lanthanum silver indium selenide (La2AgInSe5) (space group Pnma, no. 62) by r²SCAN+rVV10 => ⟨V_Bader⟩(Ag) 20.0 Å^3, ⟨V_Bader⟩(La) 21.6 Å^3, ⟨V_Bader⟩(In) 17.0 Å^3, ⟨V_Bader⟩(Se) 29.4 Å^3
Mg-Au compound Mg3Au (space group P63cm, no. 185) by r2SCAN => average Bader charge of Mg 1.45 e, average Bader charge of Au -4.35 e